DFT results

[rev-vdW-DF2//r2SCAN+rVV10] bare W(110) slab, reaction Hf(NO3)4 → HfN4O12* (with its ring open) at a full inhibitor layer of aniline (bound by aniline → C6H6N* + ½ H2; 2.7 per nm²), lateral cell area: 1.48 nm² (remark: not checked against measurements; from a constrained structure, not a true saddle; the inhibitors move aside, over an unknown barrier): energy of the transition state with respect to the separated reactants = -2.38 eV
[rev-vdW-DF2//r2SCAN+rVV10] Si(110) at 1 ML H coverage (one H on every top-layer Si), reaction Si-H* + HfCl4 → Si-HfCl3* + HCl, lateral cell area: 1.25 nm² (remark: not checked against measurements): reaction energy to the adsorbed products, relative to the separated reactants = 1.35 eV, ΔE, separated reactants → separated products = 1.54 eV, ΔE_des (gaseous product) = 0.19 eV
[r2SCAN+rVV10] bare TiN(100), reaction MoCl5 → MoCl4* + Cl* at a full inhibitor layer of phenylphosphonic acid (bound by PhPO3H2 → PC6H6O3* + ½ H2; 4.5 per nm²), 1.78 nm² cell (remark: not checked against measurements; a product has no bond to the surface, and might desorb): reaction energy to the adsorbed products, relative to the separated reactants = -1.90 eV
[optB88-vdW//r2SCAN+rVV10] Cl-terminated monoclinic HfO2(-111) (2.3 terminal and 6.9 bridging Cl nm⁻²), bis(ethylbenzene)molybdenum adsorbed, lateral cell area: 1.31 nm² (remark: not checked against measurements; an electron probably moves on adsorption; includes the strain of a crowded layer): adsorption energy for molecular (undissociated) adsorption, negative if favorable = -1.23 eV
[optB88-vdW//r2SCAN+rVV10] native oxide of tungsten, modeled as amorphous WO3 with 4.1 OH per nm², reaction O-H* + Hf(NMe2)4 → O-Hf(NMe2)3* + HNMe2 (Hf(NMe2)4 = tetrakis(dimethylamido)hafnium) at a full inhibitor layer of butylphosphonic acid (bound by BuPO3H2 + OH* → PC4H10O3* + H2O; 1.4 per nm²), lateral cell area: 1.46 nm² (remark: not checked against measurements; may be too low, as electrons probably enter the slab's coarsely sampled conduction band; one patch of a glass that a learned potential made): reaction energy to the adsorbed products, relative to the separated reactants = -2.54 eV, ΔE, separated reactants → separated products = -1.85 eV
[transition-state theory on optB88-vdW//r2SCAN+rVV10] bare Cu(111) slab, reaction Ru(EtCp)2 → C14H17Ru* + H* (by C-H scission; Ru(EtCp)2 = bis(ethylcyclopentadienyl)ruthenium) at a full inhibitor layer of thiophene (bound by thiophene → C4H3S* + ½ H2; 4.7 per nm²), 1.48 nm² supercell, gas pressure 10 Pa (remark: not checked against measurements; a higher saddle may lie on the way; an unconfirmed saddle; assumes that the H is carried off; the inhibitors move aside, over an unknown barrier; with estimated vibrations): lg(r_net / s⁻¹) per site, competing pathways excluded, T = 150 °C = -23.5, lg(r_net / s⁻¹) per site, competing pathways excluded, T = 250 °C = -19.1, lg(r_net / s⁻¹) per site, competing pathways excluded, T = 350 °C = -16.1
[optB88-vdW//r2SCAN+rVV10] a-Al2O3/O-Ru(EtCp)* with 7.2 OH nm⁻², formed via O-H* + Ru(EtCp)(NC4H4) → O-Ru(EtCp)* + pyrrole, reaction Ru(EtCp)* + H2 → RuH* + EtCpH, lateral cell area: 1.11 nm² (remark: not checked against measurements; from a constrained structure, not a true saddle; one patch of a glass that a learned potential made; the precursor's own reaction is doubtful; the reference surface relaxed to a lower form; the slab has a lower form): transition-state energy relative to the adsorbed state = 0.85 eV, energy of the transition state with respect to the separated reactants = 0.68 eV
[optB88-vdW//r2SCAN+rVV10] bare Mo(110) slab, reaction [C4H9S]* + ZnEt2 → Et* + [C4H9S]ZnEt (ZnEt2 = diethylzinc) at a full inhibitor layer of butanethiol (bound by BuSH → C4H9S* + ½ H2; 5.9 per nm²), lateral cell area: 1.54 nm² (remark: not checked against measurements; from a constrained structure, not a true saddle; the products lie above the transition state; the top may be a constrained point on the way into the layer): energy of the transition state with respect to the separated reactants = 2.19 eV